Simulation summary

- amorphous In-Zn oxide (In:Zn = 1:3), O atom (bonded to 1 In and 3 Zn; 3.45 Å from the defect) at interstitial H (charge +1; as a hydroxyl; nearest metals Zn at 2.5 Å, Zn at 2.5 Å, Zn at 2.6 Å, Zn at 2.6 Å and Zn at 2.6 Å): r2SCAN (remark: such values missed their lab check; a learned potential made the glass; includes a lasting rearrangement of the glass) ¹⁷O NMR quadrupolar coupling parameter C_Q 1.78 MHz, asymmetry ηQ of the quadrupole coupling tensor 0.51
- MoOCl3⁻(g) → MoOCl2(g) + Cl⁻(g): ωB97M-V//ωB97X-D3(BJ) (remark: not checked against measurements) dissociation energy at 0 K 2.87 eV
- Ge (space group Fd-3m), Cu on Ge's site at the 90° Shockley partial, Burgers vector 1/6⟨112⟩, line along ⟨110⟩, glide plane (111), core structure: glide set, with the double-period reconstruction, one defect per 16.1 Å of line: HSE06 on r²SCAN geometries (remark: the same calculation in r2SCAN missed its lab check in Si; an electronic state is unsure) segregation energy from the bulk (charge state -2) to the dislocation core (charge state -1), Fermi level at mid-gap, sign chosen so that positive means attraction 1.24 eV, dislocation binding energy of the defect with charge -1, positive if attractive 1.27 eV
- gas-phase dissociative electron attachment e⁻ + Si(tBu)Cl3 → SiCl3 + tBu⁻: PBE0-D3(BJ)//ωB97X-D3(BJ) (remark: not checked against measurements) Eth (thermochemical, 0 K) 3.68 eV
- bare monoclinic HfO2(-111), ordered monolayer of the sulfonic acid C6H6O3S (R-SO3H → RSO3* + H*, R = phenyl, H* on a surface anion), 4.58 molecules per nm², 2 per cell: optB88-vdW on rev-vdW-DF2 geometries (remark: not checked against measurements) average reaction energy per adsorbate (uncoated surface and gas as reference, negative = favourable) -2.83 eV
- CH3CHCH2* on Ru(10-15): rev-vdW-DF2 (remark: this method missed its lab check on binding energies) adsorption Gibbs free energy ΔG_ads(T, p) at T = 200 °C and p = 10 Pa, harmonic approximation -0.58 eV, adsorption Gibbs free energy ΔG_ads(T, p) at T = 300 °C and p = 10 Pa, harmonic approximation -0.32 eV, adsorption Gibbs free energy ΔG_ads(T, p) at T = 400 °C and p = 10 Pa, harmonic approximation -0.07 eV
- elementary step CH3NH2* + * → CH3NH* + H* on Mo(111): harmonic transition-state theory on RPBE//rev-vdW-DF2 log10(kf/s⁻¹) at 200 °C 3.8, log10(kf/s⁻¹) at 300 °C 5.2, log10(kf/s⁻¹) at 400 °C 6.3, log10 kb (s⁻¹ per site, unit coverages) at 300 °C 0.5, log10 γ at 300 °C, γ = reaction probability per gas-surface collision -5.0
- rock salt GaN with In on 8.33% of the cation sites, stress-free, one quasi-random Ga44In4N48 cell: LDA (remark: the same calculation in HSE06 missed its lab check) calculated band-gap energy (counting any defect levels) 0.5 eV
- methylated a-SiO2 representing SiOCH, with surface densities of 2.8 nm⁻² for Si-CH3 and 1.4 nm⁻² for OH, reaction [C2H3O2]* + Hf(NMe2)4 → NMe2* + [C2H3O2]Hf(NMe2)3 (Hf(NMe2)4 = tetrakis(dimethylamido)hafnium) at a full inhibitor layer of acetic acid (bound by AcOH + OH* → C2H3O2* + H2O; 0.7 per nm²), surface cell area 1.45 nm², p = 10 Pa: transition-state theory on optB88-vdW//r²SCAN+rVV10 (remark: not checked against measurements; a higher saddle may lie on the way; an unconfirmed saddle; one patch of a glass that a learned potential made; the slab may have a lower form; with estimated vibrations) log10 of the rate constant from the adsorbed state in s⁻¹ at 250 °C -1.9
- product complex for the gas-phase ligand-exchange reaction MoO2Br2 + Zn(C2H5)2 → MoO2(C2H5)Br + Zn(C2H5)Br, spin-zero state: ωB97M-V//ωB97X-D3(BJ) (remark: not checked against measurements) enthalpy relative to the separated reactants at 298 K -106.3 kJ mol⁻¹
- hydroxylated (-111) face of monoclinic-phase ZrO2 bearing 4.5 bridging OH groups per square nanometer, surface Zr atom (bonded to 7 O and H, and to Si of the adsorbate; 1.2 Å below the adsorbate-free surface's top heavy atom) beside reacted SiH2I2 (split into SiH2 (on O and Zr), I (on Zr) and I (with no bond to the surface)), adsorbate coverage of 0.75 per nm²: r²SCAN on r²SCAN+rVV10 geometries (remark: other products may be lower) atoms-in-molecules (AIM) charge on Zr in the ground state 2.64 e
- polar orthorhombic (Pca21) Hf0.5Zr0.5O2 with Sr on 6.25% of the cation sites and compensating vacancies on 3.12% of the O sites, (111) film at 0% biaxial strain, one quasi-random Hf15Zr15Sr2O62 cell: r²SCAN+rVV10 ECN(Sr) 6.2, mean bond length around Sr 2.453 angstrom, ECN(Hf) 6.6, mean bond length around Hf 2.126 angstrom, ECN(Zr) 6.4, mean bond length around Zr 2.138 angstrom
- otherwise H-covered Si(001)-2×1, with its top three layers of Ge, reaction Cl* + H* → HCl(g) (recombinative desorption) at neighbouring atoms of two dimers in one row (Ge-Cl and Ge-H), A = 2.36 nm² per surface cell: RPBE//r²SCAN+rVV10 (remark: r2SCAN+rVV10 missed its lab check on barriers; the saddle may be that of another motion) activation energy 1.60 eV, reverse barrier height with respect to the products in their adsorbed state 0.16 eV, overall activation energy, largest rise from any state to a later one, with desorption included 1.63 eV
- ilmenite-type AgTaO3, stress-free: r²SCAN+rVV10 (remark: not checked against measurements; the ilmenite-type cell's phonons weren't tested) energy difference ΔE relative to the perovskite structure 214.3 meV per formula unit
- GaN(0001), with OH on three in four of the top Ga atoms and H2O on the rest, reaction O-H* + Hf(NMe2)4 → O-Hf(NMe2)3* + HNMe2 (first ligand exchange), A = 1.05 nm² per surface cell: r²SCAN+rVV10 (remark: this method missed its lab check on barriers; a barrierless path may exist; a lower path may exist; other bonds change too; the polar slab has an unscreened field) reverse barrier height with respect to the products in their adsorbed state 1.59 eV
- monoclinic HfO2(001)/amorphous SiO2 stack, O atom (bonded to 1 H at 0.97 Å and 2 Hf at 2.19 Å; bonded to the added H; 0.7 Å into the monoclinic HfO2 from the interface) at an O vacancy with added 2 H (charge +4; 1.6 Å into the monoclinic HfO2 from the interface) in a stack: PBEsol ΔSCF on HSE06 geometries (remark: atoms' shifts narrowly missed their lab check; one small model of the interface; the passivant doesn't stay bonded at the defect) O 1s core-electron binding energy (CEBE) minus its mean inside the monoclinic HfO2 without the defect 2.72 eV, O 1s ΔBE, initial-state part (ref. mean line inside defect-free m-HfO2) 1.89 eV, core-hole screening contribution to the O 1s binding energy shift, referenced to the average over interior sites of defect-free m-HfO2 0.83 eV